DFT results

Be2Y2O5/GaN interface; DFT (r2SCAN) (remark: a learned potential made the glass); density ρ of the insulating film: 4.35 g/cc; insulator's high-frequency relative permittivity ε_∞: 3.49
Al0.5Ba0.5O0.76N0.33/GaN interface; DFT (r2SCAN) (remark: a learned potential made the glass); density ρ of the insulating film: 4.35 g/cc; insulator's high-frequency relative permittivity ε_∞: 3.62
BeZrO3/4H-SiC interface; DFT (r2SCAN) (remark: a learned potential made the glass); density ρ of the insulating film: 4.42 g/cc; insulator's high-frequency relative permittivity ε_∞: 3.89
Si0.7Mg0.3O1.7/GaN interface; DFT (r2SCAN) (remark: a learned potential made the glass); density ρ of the insulating film: 2.37 g/cc; insulator's high-frequency relative permittivity ε_∞: 2.25
Al0.8Nd0.2O0.91N0.39/GaN interface; DFT (r2SCAN) (remark: a learned potential made the glass); density ρ of the insulating film: 3.97 g/cc; insulator's high-frequency relative permittivity ε_∞: 3.55
Ga2O3/4H-SiC interface; DFT (r2SCAN) (remark: a learned potential made the glass); density ρ of the insulating film: 4.99 g/cc; insulator's high-frequency relative permittivity ε_∞: 3.40
Si0.6Sr0.4O1.6/GaN interface; DFT (r2SCAN) (remark: a learned potential made the glass); density ρ of the insulating film: 3.24 g/cc; insulator's high-frequency relative permittivity ε_∞: 2.51
TiO1.22N0.52/4H-SiC interface; DFT (r2SCAN) (remark: a learned potential made the glass); density ρ of the insulating film: 3.71 g/cc; insulator's high-frequency relative permittivity ε_∞: 6.46